DFT results

crystal  space group  method  result
VHf3S8  P2/m, no. 10  TM  electronic DOS in a window of about ±0.4 eV centered on the Fermi energy 0.258 states/eV per atom; spin polarization around the Fermi energy 75.12 %; largest on-site spin moment 1.123 μ_B
In5AlCu4Ni4  Amm2, no. 38  PBEsol  computed energy band gap 0.0 eV